DFT results

r²SCAN+rVV10 gives a single Mo adatom on Al(111) with 0.25 ML Mg substituted into the top layer (remark: functionals disagree on its spin; the added element's arrangement is assumed) a nearest-neighbor Al distance at the saddle point of the minimum-barrier hop of 2.34 Å, a height above the topmost atom of the clean surface at the saddle point of the lowest-barrier hop of 1.33 Å and an unsigned Hirshfeld spin moment of the adatom in the transition state for the easiest hop of 2.53 Bohr magnetons.